Computed values

formula	system	theory	remark	quadrupole coupling C_Q of ¹⁷O [MHz]
low-density amorphous InGaZnO4 (5.53 g/cm³)	O atom (bonded to 3 In; 2.70 Å from the defect) at an O vacancy (charge 0; the missing O was bonded to 3 In and 1 Ga; nearest metals In at 1.5 Å, Ga at 1.8 Å, In at 2.6 Å, In at 2.7 Å and Ga at 3.2 Å)	HSE06 on r2SCAN geometries	such values missed their lab check; a learned potential made the glass; includes a lasting rearrangement of the glass	3.05